DFT results

Compound & Symmetry & System & Theory & Remark & Result \\
\hline
gas-phase reaction Co(Me-amd)2 → Co(Me-amd) + Me-amd & - & Me-amd: N,N'-dimethylacetamidinate & a collision-limit estimate on PBE0-D3(BJ) with Lindemann falloff & not checked against measurements; a ground state's spin is unsure & log10 of the upper-bound first-order rate constant (s⁻¹) at 300 °C under 100 Pa of N2 -15.8 \\
reaction in which HO2⁻ in water oxidizes the silicon–silicon bond of the Si model cluster SiF3-SiH3 & - & 1 M etchant, +3 explicit H2O, multi-step oxidation & ωB97M-V/C-PCM//B3LYP-D4 & this method missed its lab check & Gibbs energy of the fourth transition state relative to the separated reactants (Si-O forms, Si-Si breaks, O-O breaks and H transfer, 25 °C) -19.1 kJ/mol \\
conversion of surface-bound N2O to surface-bound NO and one N adatom on Ir(111) with acac preadsorbed at an areal density of 3.1 nm⁻² & - & 1.61 nm² cell, acac: acetylacetonate & r2SCAN+rVV10//rev-vdW-DF2 & the same calculation in rev-vdW-DF2 missed its lab check on clean surfaces' barriers; the layer has a lower arrangement that the search missed; the barrier may be far too high, as the path may not begin at the reactant's lowest pose; the search may have missed a lower arrangement of the layer; the clean surface's cell may differ in width & change in transition-state energy from the clean surface, with both energies relative to the gas 0.28 eV \\
clean TiO2-terminated tetragonal SrTiO3(001) surface after substitution of 2.5 O nm⁻² by 2 Cl each & - & removal of one surface atom as SrCl2(g), surface unit cell of 1.21 nm² & HSE06//r2SCAN+rVV10 & not checked against measurements; an upper bound & E_rem, lowest value among the sites found, any ligands sourced from the surface 5.27 eV \\
pristine hexagonal La2O3(0001) & - & surface O atom (bonded to H and 3 La; donating an H bond to Br; 0.4 Å above the adsorbate-free surface's top heavy atom) beside reacted HBr (split into Br (on La) and H (on O)), adsorbate coverage of 0.83 per nm² & PBEsol ΔSCF on r2SCAN+rVV10 geometries & its lab check passed, but had no case like this; other products may be lower; a little less sure, as it converged slowly & EB(O 1s) (adsorbate-free surface E_vac = 0, calibrated to one experimental line) 535.68 eV \\
4H-SiC & P63mc & Cl on C's site next to N on C's site, 4H polytype, charge -1, spin 1/2, on the hexagonal site of C and the hexagonal site of C, about C1 symmetry, nucleus: Si with 4 C at 1.88 to 1.90 Å, 2.68 Å from the atom with the most spin & PBEsol on HSE06 geometries & the isotropic part lacks core polarization & ²⁹Si a_iso -19.8 MHz; ²⁹Si anisotropic HFCC A_aniso (A∥ = A_iso + 2A_aniso) -1.65 MHz \\
adsorbate-free rutile-type TiO2(110) & - & ordered monolayer of the alcohol C18H38O (R-OH → RO* + H*, R = octadecyl, H* on a surface anion), molecular coverage 5.23 nm⁻², 2 per periodic cell & optB88-vdW on rev-vdW-DF2 geometries & not checked against measurements; sensitive to the slab's thickness; not every molecule is bonded to the surface; protons moved, so the layer isn't quite the equation's product & ΔE_rxn per molecule (vs uncoated surface + gas, negative if favourable) -2.97 eV \\
tetragonal titanium trialuminide (Al3Ti) & I4/mmm & randomly placed Ti atoms on Al sites, Strukturbericht D0_22, 3.1 per 100 sites (4% on the Al sublattice), moments initially parallel, without thermal motion of the atoms, direction average & LDA + Kubo-Greenwood on PBEsol geometries & relaxed without spin & spin-up residual resistivity (spin parallel to the initial moments) 160 micro-ohm cm; residual electrical resistivity of the down-spin subband alone (initial moments taken as spin up) 160 micro-ohm cm \\